Calculated properties

crystal	space group	system	theory	remark	result	lab value
Ga$_{2}$Te$_{5}$ (digallium pentatelluride)	I4/m	-	HSE06	without LO-TO splitting	highest zone-center phonon 237 cm⁻¹	-
AuCu	P213	-	r²SCAN+SOC	-	theoretical band gap 0.00 eV	-
Hf$_{3}$TiN$_{4}$	Pmm2	-	PET-OMAD-S (machine-learned potential)	-	volume 10.9 Å³ per atom	-
RuPt4	R-3m	-	r2SCAN	-	volume 14.9 Å³ per atom	-
Ca3As2P	P-62m	-	HSE06	-	bulk modulus 52 GPa	-
Y$_{3}$CuS$_{6}$	P-1	-	r2SCAN	doubtful: the gap is so narrow that the bands may be inverted	hole mass (harmonic mean over directions) 0.524 m_e	-
MgV$_{2}$O$_{6}$ (magnesium metavanadate)	C2/m	-	HSE06	doubtful: this method may have relaxed the cell to another structure than the given one	theoretical smallest direct gap 4.361 eV	-
SrCaTi$_{2}$F$_{10}$	C2	-	PBEsol	-	longitudinal speed of sound in a polycrystal 5.813 km/s; transverse speed of sound in a polycrystal 2.928 km/s; elastic Debye temperature 391.8 K	-
Ga2Al5As2Sb5	R3m	+1.2% uniaxial strain along [0001]	r2SCAN	-	volume 27.6 Å³ per atom	-
Pb4SSe2Te	P2/m	+0.8% biaxial strain in the (001) plane	r2SCAN	-	lowest optical phonon at the zone centre (negative if imaginary) -55.89 cm⁻¹	-
3R-tungsten disulfide	-	+4.5% shear strain between [1-100] and [11-20]	DD-r²SCANH	-	theoretical band gap 1.55 eV	unstrained WS2 (3R, R3m): optical gap = 2.07 eV
B$_{2}$NP	Pmc2$_{1}$	+2.4% biaxial strain in the (001) plane	r²SCAN0	-	theoretical smallest direct gap 2.669 eV	-
Ir3Rh	Pm-3m	-	HSE06	without LO-TO splitting	highest zone-center phonon 220 cm⁻¹	-
Zr$_{3}$Ti$_{3}$Te$_{4}$	Amm2	-	r²SCAN+rVV10	doubtful	density of states within about 0.2 eV of the Fermi level 0.457 states/eV per atom	-
WSi	P2$_{1}$3	-	PBEsol	without LO-TO splitting	highest zone-center phonon 447 cm⁻¹	-
Y$_{2}$Sc$_{3}$In$_{2}$N$_{7}$	R3m	-	r2SCAN	-	volume 12.6 Å³ per atom	-
W$_{4}$Mo	C2/m	-	HSE06	-	density of states within about 0.2 eV of the Fermi level 0.344 states/eV per atom	-
Ca$_{2}$Zn$_{3}$STe$_{4}$	R3m	-	PBEsol	-	lowest optical phonon at the zone centre (negative if imaginary) 10.46 cm⁻¹	-
SrZn4S5	C2/m	-	BLYP	doubtful: it includes the strain energy of another functional's geometry	formation energy -0.77 eV per atom	-
MgHgZn$_{2}$Te$_{4}$	P3m1	-1% biaxial strain in the (0001) plane	PBE0	-	lowest optical phonon at the zone centre (negative if imaginary) 25.72 cm⁻¹	-
CsAgBr$_{2}$	P4/nmm	-	r²SCAN+D3(BJ)-ATM	-	lowest optical phonon at the zone centre (negative if imaginary) 24.66 cm⁻¹; mean electronic relative permittivity 3.311; long-wavelength refractive index (mean over directions) 1.820; birefringence (extraordinary less ordinary index) -0.045	-
Co2PdSn4	R-3m	-	PBEsol	-	density of states within about 0.2 eV of the Fermi level 0.590 states/eV per atom	-
PdNiSn$_{4}$	R-3m	on the lattice of CoNiSn4	r2SCAN	without LO-TO splitting	highest zone-center phonon 206 cm⁻¹	-
NbF$_{4}$ (niobium tetrafluoride)	I4/mmm	-	vdW-DF2	-	volume 14.1 Å³ per atom	-